First-principles data

CoPb2PoO6 (P-1) by r2SCAN+U => volume 13.7 Å³ per atom
RuMn8Mo3 (P3m1) by r2SCAN => field gradient Vzz (Ru) -1.40 ×10²¹ V/m², field gradient's asymmetry (Ru) 0.15, quadrupole coupling size (Ru) 15.5 MHz, highest NQR line (Ru) 4.64 MHz
AgCrTi2 (P4/mmm) by r2SCAN => formation energy 0.04 eV per atom
CuS2O8 (C2/m) by r2SCAN+rVV10 => calculated band gap 0.40 eV
LiCa2Br5 (Cmcm) by r2SCAN+rVV10 shifted to the HSE06 gap => refractive index at 589 nm (along a) 1.74, refractive index at 589 nm (along b) 1.75, refractive index at 589 nm (along c) 1.76
SnMnLiS4 (Imma) by r2SCAN => largest spin moment within a sphere 3.68 μB, mean spin splitting in the top 1 eV of filled states 0.054 eV, mean spin splitting in the bottom 1 eV of empty states 0.053 eV, best other order less best altermagnet 12 meV per magnetic atom
GaPdIrZr (I-4m2) by r2SCAN => states at Fermi level with spin-orbit coupling 0.19 per eV per atom
Sc2Mg2Fe (I4/mmm) by r2SCAN => largest spin moment within a sphere 2.37 μB
AuBe5-type Ni5U by r2SCAN => elastic constant (C11) 279 GPa, elastic constant (C12) 145 GPa, elastic constant (C44) 90.6 GPa
Ti3Cd2O8 (C2/m) by r2SCAN shifted to the HSE06 gap => refractive index at long wavelengths 2.17, electronic permittivity 4.71, refractive index at 589 nm 2.24, birefringence at long wavelengths 0.107, birefringence at 589 nm 0.120, Abbe number 23
C16H28Cl6MnN4 (P-1) by HSE06 => calculated least direct gap 4.32 eV
Pt9In2Sb (P4/mmm) by r2SCAN => nearest neighbours (Pt–In) 2.82 Å, nearest neighbours (Pt–Pt) 2.84 Å, nearest neighbours (Pt–Sb) 2.84 Å